Computed values

crystal, space group, case, method, substitution energy [eV]
Ag2InSe2S, Cc, "substitutional Cd on the In site (Cd_In), 1-in-6 replacement", SevenNet-l3i5 (machine-learned potential), 1.0
YRhZn4, F-43m, "substitutional La on the Y site (La_Y), 1-in-4 replacement", r²SCAN, 0.9